Task: estimate the DFT-r2SCAN result for LaCo2Ge2 [I4/mmm, no. 139] (remark: without LO-TO splitting).
Answer: ω_max(Γ) 283 1/cm

Q: What does DFT-PBEsol give for A15 V3As [Pm-3n, no. 223]?
A: The ΔEf is -0.52 eV atom⁻¹.

Task: estimate the DFT (LDA) result for NbW2CN2 [Amm2, no. 38].
Answer: N(E) within ~0.2 eV of EF 0.341 states/eV per atom

Q: What does BEEF-vdW give for Rh3Ga2Al [P4/mmm, no. 123]?
A: The cell volume per atom is 14.0 A^3/atom.

Q: What does DFT-r2SCAN give for CrB-type nickel monoboride ([010]–[100] shear strain: +3%)?
A: The N(E) within ~0.2 eV of EF is 0.270 states/eV per atom, the ⟨vF⟩ is 4.821 10⁵ m/s, the strain energy is 3.050 meV atom⁻¹ and the shear stress τ is 4.127 GPa.

Task: estimate the DFT-PBEsol result for GeSi5 [I-4m2, no. 119] (-3% uniaxial deformation along [110]).
Answer: strain energy 6.639 meV atom⁻¹ and applied uniaxial stress (σ > 0 for tension) -3.312 GPa

Task: estimate the DFT-PBEsol result for AuGeP [R3m, no. 160] (remark: doubtful).
Answer: static dielectric constant κ 14.5

Q: What does DFT-r2SCAN give for Hf2N2Te [Immm]?
A: The cell volume per atom is 19.0 A^3/atom.

Q: What does DFT-r2SCAN give for HfIn3N4 [Pm-3m] (+0.8% biaxial strain in the (110) plane)?
A: The crystallographic density Dx is 9.339 g/cc, the average nearest-neighbor distance is 2.337 Å, the shortest In–neighbor distance in the first coordination shell is 2.337 Å, the distance from In to its farthest first-shell neighbor is 2.356 Å and the strain perpendicular to the (110) plane is -0.784 %.

Q: What does mBEEF give for CaCo3SnGe [P-6m2, no. 187] (in the CaRh3SnGe lattice)?
A: The theoretical energy gap is 0.00 eV.

Task: estimate the SevenNet-0 (machine-learned potential) result for Sc3TaO [Pm-3m].
Answer: highest Γ-point phonon frequency of the simulation cell 472.1 1/cm

Task: estimate the DFT-r2SCAN result for ScInZr2C4 [Cmmm, no. 65].
Answer: N(E) within ~0.2 eV of EF 0.529 states/eV per atom

Q: What does DFT-HSE06 give for SrCaPt3Zn [R3m, no. 160] (at p = 5 GPa)?
A: The softest optical mode frequency at q = 0 (negative if unstable) is 83.94 1/cm.

Task: estimate the DFT-r2SCAN result for FeIn3 [P42/mnm] (remark: doubtful: a missing or small moment may come from starting with too little spin, or none).
Answer: crystallographic density Dx 7.985 g/cc, average nearest-neighbor distance 2.605 Å, lattice parameter a 6.819 Å, unit-cell parameter c 7.160 Å and average nearest-neighbor distance at the 9-coordinate Fe site 2.693 Å

Q: What does vdW-DF3-opt2 give for PtLiAgSb [F-43m, no. 216] (in the PtPdAgSb lattice)?
A: The N(E) within ~0.2 eV of EF is 0.293 states/eV per atom and the ⟨vF⟩ is 8.272 10⁵ m/s.

Q: What does LDA (VWN) give for TaNbPt [Fmmm, no. 69]?
A: The N(E) within ~0.2 eV of EF is 0.872 states/eV per atom.

Task: estimate the DFT-r2SCAN result for K2Pt3Se4 [Fmmm, no. 69] (in the Rb2Pt3Se4 lattice).
Answer: theoretical energy gap 1.18 eV

Q: What does DFT-HSE06 give for MgCd4Se2Te3 [R3m] (at 2 GPa)?
A: The softest optical mode frequency at q = 0 (negative if unstable) is 21.30 1/cm.

Q: What does DFT-HSE06 give for SrLaAu2P2 [P-3m1] (-3.6% uniaxial strain along [11-20]) (remark: without LO-TO splitting)?
A: The ω_max(Γ) is 276 1/cm.

Task: estimate the PET-OMat-S (machine-learned potential) result for Ga7NAs6 [R3m, no. 160] (remark: without LO-TO splitting).
Answer: ω_max(Γ) 549 1/cm

Q: What does DFT-PBEsol give for Sr2MgSb2 [Cmc21, no. 36] (-1.6% uniaxial deformation along [001])?
A: The softest optical mode frequency at q = 0 (negative if unstable) is 59.69 1/cm.

Q: What does DFT-HSE06 give for Ta4W2Ti3 [P-3m1] (on the lattice of Ta4W2Mo3)?
A: The theoretical energy gap is 0.00 eV.

Q: What does DFT (LDA) give for VFeCoGe [F-43m, no. 216] (in the VFeCoSi lattice)?
A: The N(E) within ~0.2 eV of EF is 0.664 states/eV per atom, the ⟨vF⟩ is 1.795 10⁵ m/s, the DOS spin polarization near EF is 68.33 % and the highest spin moment of any atom is 0.949 μ_B.

Q: What does DFT-HSE06 give for BaMn2Sb2 [I4/mmm, no. 139] (+1% uniaxial deformation along [100]) (remark: not the ground state; doubtful)?
A: The strain energy is 0.678 meV atom⁻¹ and the applied uniaxial stress (σ > 0 for tension) is 0.730 GPa.